Computed values

With r2SCAN, we obtain for the (210) surface of Li2IrAs in F-43m a vacuum work function of 3.07 eV.
Calculations on NdTiTaO6 in No. 7 with r2SCANh yield an average volume per atom of 12.3 Å^3/atom.
Calculations on kesterite Ag2ZnSnTe4 (temperature: 900, bands: hse06, carriers: holes, doping: 19) with strained cells' stresses (r2SCAN+rVV10) yield a longitudinal (P-wave) modulus fed into AMSET of 67 GPa.
Calculations on KInOS in No. 24 with r2SCAN yield a magnetic moment per atom of 0.00 μB per atom.
With r2SCAN+rVV10, we obtain for Mo2C8O2NCl4 in No. 65 a computed bandgap of 0.00 eV.
Calculations on Cu2ZnTiTe4 in No. 111 with r2SCAN yield an elastic shear modulus of 21 GPa and a Young's modulus (Y) of 50 GPa.
Calculations on NbWS4 in No. 187 with r2SCAN, for the best-conducting or the mean polarisation yield a photon energy at which the interband ε_2 reaches 1 for the best-conducting or the mean polarization of 0.82 eV and a lowest plasmon energy for the most conductive or the average polarisation of 0.70 eV.
Calculations on CuGaSiP2S in P31 with r2SCAN+rVV10 yield an elastic shear modulus of 55 GPa and a Young's modulus (Y) of 138 GPa.
With optB86b-vdW, we obtain for Ba2IrB in No. 63 a ρ of 5.49 g/cm^3, a decomposition energy ΔE_d (compound minus competing phases) of 247 meV atom⁻¹ and a total density of states (TDOS) at E_F of 0.84 per eV per atom.
With r2SCAN, we obtain for the (001) surface plane of Au2InGaTe4 in No. 82 a specific surface energy of 0.10 J/m^2.
Calculations on BeSc2Se4 in No. 62 with r2SCAN yield a formation enthalpy of -1.64 eV/atom.
With r2SCAN, we obtain for Gd2Mo4O15 in No. 2 a compression modulus of 63 GPa.
Calculations on Li3Pt4Ge in No. 65 with r2SCAN yield a compression modulus of 151 GPa.
With r2SCAN, we obtain for EuTa2WS6 in No. 174 (temperature: 300) a relative weight of four-phonon processes in the scattering of heat-conducting phonons at room temperature (r2SCAN Boltzmann transport) of 5.7 % and a cutoff MFP giving half of the total lattice thermal conductivity at room temperature by the BTE with the r2SCAN meta-GGA of 74.8 nm.
Calculations on TaNi2TeSe in No. 62 with r2SCAN yield an electron-phonon resistivity at room temperature along the direction of highest conductivity of 45.43 μΩ-cm.
Calculations on KTaO3 in No. 221 with r2SCAN, without spin-orbit coupling, at 300 K yield an electron effective mass for density of states calculations of 1.78 m_0 and a DOS effective mass m_d* for holes of 7.62 m_0.
With r2SCAN, we obtain for GaAlGeSiAs2 in No. 31 a formation enthalpy of -0.33 eV/atom.
Calculations on BaGe2P2 in No. 105 with r2SCAN+rVV10 yield a ρ of 4.63 g/cm^3, a decomposition energy ΔE_d (compound minus competing phases) of -21 meV atom⁻¹ and an atomisation energy per atom of 4.13 eV/atom. As measured, BaGe2P2 (P42mc) has a density of 4.6 g/cm³ (single crystal, measured density).
Calculations on ZrTiTa4O8N4 in No. 2 with r2SCANh yield a computed bandgap of 3.38 eV.
Calculations on ScO in No. 194 with PBEsol yield an average volume per atom of 10.8 Å^3/atom.
With r2SCAN, we obtain for the (100) surface plane of GeSiB2As4O13 in No. 4 (remark: may be polar) a specific surface energy of 0.59 J/m^2.
With r2SCAN, we obtain for Ni2Be2P in I4mm an average volume per atom of 9.6 Å^3/atom.
Calculations on Mn2ZnAl6Sb6Te3 in No. 157 with r2SCAN+rVV10 yield a ρ of 4.55 g/cm^3 and an atomisation energy per atom of 3.39 eV/atom.
Calculations on the (01-13) surface plane of Ca3HfAs2F4 in No. 164 with r2SCAN yield a specific surface energy of 0.63 J/m^2.
Calculations on the (12-32) surface plane of Mg2Rh3Sb in No. 166 with PBEsol yield a vacuum work function of 4.28 eV.
Calculations on the (101) surface plane of tetragonal scheelite BiVO4 in No. 88 with r2SCAN+D4 yield a specific surface energy of 0.58 J/m^2.
With r2SCAN+U, an upper bound, we obtain for MoO3 in No. 7 an energy gain from the polar distortion of -4.6 meV atom⁻¹ and an energy barrier for polarization reversal of 8.2 meV atom⁻¹.
With HSE06, we obtain for Li4HgP2 in No. 9 a computed bandgap of 1.54 eV.
With PBEsol, we obtain for Y2PaRh2 in No. 15 a computed bandgap of 0.00 eV.
With r2SCAN, we obtain for BSb3N in No. 3 an average volume per atom of 24.2 Å^3/atom.
With DD-r2SCANH with spin-orbit coupling, we obtain for KBiCl4 in No. 2 an E_g^dir − E_g (DD-r2SCANH) of 0.05 eV.
With phonons at Γ and the response to a field (r2SCAN+rVV10), we obtain for WMoTeSe3 in No. 31 (temperature: 600, bands: hse06, carriers: electrons, doping: 19) a zero-frequency dielectric constant ε(0) given to AMSET of 13.4 and an effective phonon energy for polar optical scattering of 29 meV.